| formula | case | method | remark | electronic energy of the reactant complex relative to the isolated reactants [kJ/mol] | TS1 electronic energy relative to infinitely separated reactants (Mo-F bond forming, H transferring) [kJ/mol] | Eel(intermediate) − Eel(separated reactants) with the bond intact and a new non-H2O ligand on the metal [kJ/mol] | electronic energy ΔE of the product complex referenced to the free reactants [kJ/mol] |
|---|---|---|---|---|---|---|---|
| the aqueous cleavage of the Mo-O bond of MoO2(OH)-OMoO2OH (a cluster model of MoO3) by F⁻ | no further explicit waters, etchant at 1 mol/L, a path on which the metal first binds the new group | ωB97M-V/SMD//B3LYP-D4 | this method missed its lab check; includes the metal's uptake of water; the metal may hold too few waters; with so few waters the separated reactants lie too high, so the etchant seems too reactive; forms with a further bridge, which can be much lower, were left out | -118.2 | -99.4 | -141.8 | -125.4 |